DFT results

Compound  Symmetry  System  Method  Remark  Result
orthorhombic AlNOZn  Pmc2$_{1}$  point defect Vac$_{Al}$  r2SCAN with HSE06 band edges  further charges may be stable  no. of unpaired electrons for defect charge +3 0.00; no. of unpaired electrons for defect charge -1 2; no. of unpaired electrons for defect charge -2 1; no. of unpaired electrons for defect charge -3 0.00
cubic lutetium stannate  Fd$\bar{3}$m  point defect Sn$_{i}$  r2SCAN with HSE06 band edges  further charges may be stable  no. of unpaired electrons for defect charge +4 0.00; no. of unpaired electrons for defect charge +2 0.00; no. of unpaired electrons for defect charge +1 1; no. of unpaired electrons for defect charge 0 0.00
Sr4BiI5  C2/m  Bi on I's site, site 2c at 0 0 0.5  r2SCAN+rVV10 with HSE06 band edges  -  no. of unpaired electrons for defect charge +1 1; no. of unpaired electrons for defect charge 0 2; no. of unpaired electrons for defect charge -1 1; no. of unpaired electrons for defect charge -2 0.00
tetragonal Cd$_{2}$P$_{4}$SiSn  I$\bar{4}$  point defect Sn$_{Cd}$, Wyckoff position 2a (0, 0, 0)  r2SCAN with HSE06 band edges  -  no. of unpaired electrons for defect charge +2 0.00; no. of unpaired electrons for defect charge +1 1; no. of unpaired electrons for defect charge 0 0.00
Mg4TeSe2S  P-4m2  N on S's site  r2SCAN+rVV10 with HSE06 band edges  further charges may be stable  no. of unpaired electrons for defect charge 0 1; no. of unpaired electrons for defect charge -1 0.00
rhombohedral CuGePS  R3m  substitutional vanadium on the Cu site  r2SCAN with HSE06 band edges  further charges may be stable  no. of unpaired electrons for defect charge +2 2; no. of unpaired electrons for defect charge +1 3
beta-vanadium pentoxide  P2$_{1}$/m  point defect O$_{i}$  r2SCAN+rVV10 with HSE06 band edges  -  no. of unpaired electrons for defect charge +2 0.00; no. of unpaired electrons for defect charge +1 1; no. of unpaired electrons for defect charge 0 0.00
Ca4(CN2)N2  Pnma  interstitial Li  r2SCAN with HSE06 band edges  -  no. of unpaired electrons for defect charge +1 0.00; no. of unpaired electrons for defect charge 0 1
rutile SnO2  P42/mnm  Au on Sn's site  r2SCAN with HSE06 band edges  further charges may be stable  no. of unpaired electrons for defect charge +1 0.00; no. of unpaired electrons for defect charge 0 1
okayamalite (B$_{2}$Ca$_{2}$O$_{7}$Si)  -  point defect N$_{O}$, on the 8f position with (x, y, z) = (0.08, 0.18, 0.81)  r2SCAN with HSE06 band edges  -  no. of unpaired electrons for defect charge +2 1; no. of unpaired electrons for defect charge 0 1; no. of unpaired electrons for defect charge -1 0.00
orthorhombic Mg$_{3}$Nb$_{2}$O$_{8}$  Cmce  point defect O$_{i}$  r2SCAN with HSE06 band edges  -  no. of unpaired electrons for defect charge +2 2; no. of unpaired electrons for defect charge +1 1; no. of unpaired electrons for defect charge 0 0.00; no. of unpaired electrons for defect charge -1 1; no. of unpaired electrons for defect charge -2 0.00
monoclinic Cu$_{2}$HfTe$_{3}$  C2/m  point defect Hf$_{i}$  r2SCAN with HSE06 band edges  further charges may be stable  no. of unpaired electrons for defect charge +3 1
tetragonal BeCdTe$_{2}$  I$\bar{4}$2d  point defect Cd$_{Te}$  r2SCAN+rVV10 with HSE06 band edges  -  no. of unpaired electrons for defect charge +2 0.00; no. of unpaired electrons for defect charge +1 1; no. of unpaired electrons for defect charge 0 0.00; no. of unpaired electrons for defect charge -1 1; no. of unpaired electrons for defect charge -2 0.00
α-cristobalite germanium dioxide  -  point defect Li$_{i}$  r2SCAN with HSE06 band edges  further charges may be stable  no. of unpaired electrons for defect charge +1 0.00; no. of unpaired electrons for defect charge 0 1
tetragonal BeGe$_{2}$N$_{4}$Zn  I$\bar{4}$  point defect Vac$_{Ge}$, 2d site at (0, 0.5, 0.75)  r2SCAN with HSE06 band edges  further charges may be stable  no. of unpaired electrons for defect charge +4 0.00; no. of unpaired electrons for defect charge +3 1; no. of unpaired electrons for defect charge +2 0.00; no. of unpaired electrons for defect charge +1 1; no. of unpaired electrons for defect charge 0 0.00; no. of unpaired electrons for defect charge -1 3
rhombohedral magnesium thioaluminate  R$\bar{3}$m  point defect Be$_{Al}$  r2SCAN+rVV10 with HSE06 band edges  further charges may be stable  no. of unpaired electrons for defect charge 0 1; no. of unpaired electrons for defect charge -1 0.00
wurtzite-stannite Cu$_{2}$MgS$_{4}$Si  -  point defect P$_{Si}$  r2SCAN with HSE06 band edges  -  no. of unpaired electrons for defect charge +1 0.00; no. of unpaired electrons for defect charge 0 1; no. of unpaired electrons for defect charge -1 0.00; no. of unpaired electrons for defect charge -2 1
tetragonal O$_{8}$TiZr$_{3}$  I$\bar{4}$2m  point defect Cl$_{O}$, crystallographic site 8i, (x, y, z) = (0.22, 0.22, 0.41)  r2SCAN with HSE06 band edges  -  no. of unpaired electrons for defect charge +1 0.00; no. of unpaired electrons for defect charge 0 1
tetragonal tricadmium silicate  P4/nmm  point defect Vac$_{Si}$  r2SCAN with HSE06 band edges  further charges may be stable  no. of unpaired electrons for defect charge +4 4; no. of unpaired electrons for defect charge +3 3; no. of unpaired electrons for defect charge +2 2; no. of unpaired electrons for defect charge +1 1; no. of unpaired electrons for defect charge 0 0.00; no. of unpaired electrons for defect charge -2 0.00
tetragonal Cd$_{2}$GeP$_{4}$Si  I$\bar{4}$  point defect Vac$_{P}$  r2SCAN with HSE06 band edges  -  no. of unpaired electrons for defect charge +1 0.00; no. of unpaired electrons for defect charge 0 1; no. of unpaired electrons for defect charge -1 0.00; no. of unpaired electrons for defect charge -2 1
polar orthorhombic zirconia  -  point defect Ag$_{Zr}$  r2SCAN with HSE06 band edges  -  no. of unpaired electrons for defect charge +1 0.00; no. of unpaired electrons for defect charge 0 1; no. of unpaired electrons for defect charge -1 0.00; no. of unpaired electrons for defect charge -2 1; no. of unpaired electrons for defect charge -3 0.00
epsilon-silver vanadium oxide  -  point defect Va$_{V}$, crystallographic site 4i, (x, y, z) = (0.15, 0, 0.15)  r2SCAN with HSE06 band edges  -  no. of unpaired electrons for defect charge +1 0.00; no. of unpaired electrons for defect charge -1 2
diamond-cubic germanium  Fd$\bar{3}$m  point defect Te$_{Ge}$  r2SCAN with HSE06 band edges  -  no. of unpaired electrons for defect charge +2 0.00; no. of unpaired electrons for defect charge +1 1; no. of unpaired electrons for defect charge 0 0.00
roquesite (copper indium sulfide)  -  point defect In$_{S}$  r2SCAN with HSE06 band edges  -  no. of unpaired electrons for defect charge +1 0.00; no. of unpaired electrons for defect charge 0 1